First-principles data

- Ba2BiSbO6 in C2/m, +2% uniaxial strain along [100]: r2SCAN lowest ω<sub>opt</sub>(Γ) (< 0 if imaginary) -39.66 cm⁻¹, orientationally averaged electronic relative permittivity ε<sub>r</sub>,∞ 4.916, isotropically averaged refractive index n(λ → ∞) 2.217
- tetragonal Cu<sub>2</sub>AuMg in I-4m2, no. 119: r2SCAN intrinsic resistivity at 300 K 4.1 μΩ-cm